{"formula": "Fe3O8", "sg": "R-3, No. 148", "xc": "r2SCAN+U", "net magnetization [μ_B/atom]": 0.00}